Calculated properties

Formula	Symmetry	Method	Result	expt.
MgCd2S3	Imm2, #44	r²SCAN+rVV10	mass per unit volume 3.96 g/cm^3; energy relative to the most stable decomposition products 21 meV/atom; cohesive energy 3.35 eV atom⁻¹	-
Ba2MgP2	Cmc21	r²SCAN+rVV10	mass per unit volume 3.97 g/cm^3; energy relative to the most stable decomposition products -14 meV/atom; cohesive energy 3.88 eV atom⁻¹	-
Hf2NiSi2	C2/m, #12	r2SCAN	mass per unit volume 10.14 g/cm^3; energy relative to the most stable decomposition products -2 meV/atom; cohesive energy 6.24 eV atom⁻¹; electronic DOS g(EF) 0.56 per eV per atom	-
LiLa2RuO6	P21/c	r²SCAN+rVV10	mass per unit volume 6.62 g/cm^3; energy relative to the most stable decomposition products -58 meV/atom; cohesive energy 6.16 eV atom⁻¹	-
Ba2MnTe3	Pnma, #62	r2SCAN	mass per unit volume 5.30 g/cm^3; energy relative to the most stable decomposition products -8 meV/atom; cohesive energy 3.98 eV atom⁻¹	-
SiTeS	P21/c, #14	r2SCAN	mass per unit volume 3.32 g/cm^3; energy relative to the most stable decomposition products 24 meV/atom; cohesive energy 3.71 eV atom⁻¹	-
hexagonal Mg2Ni	P6222, #180	r2SCAN	mass per unit volume 3.55 g/cm^3; energy relative to the most stable decomposition products -31 meV/atom; cohesive energy 2.81 eV atom⁻¹; electronic DOS g(EF) 0.47 per eV per atom	density = 3.46 g/cm³ (Mg2Ni type)
CoScTe	F-43m, #216	r2SCAN	mass per unit volume 7.05 g/cm^3; energy relative to the most stable decomposition products 148 meV/atom; cohesive energy 4.45 eV atom⁻¹	-